- Pt2La2SbAs (space group C2/m, monoclinic): HSE06 volume per atom 23.8 Å³/atom
- BaZn2GeGa (space group I4mm, tetragonal): LDA volume per atom 20.3 Å³/atom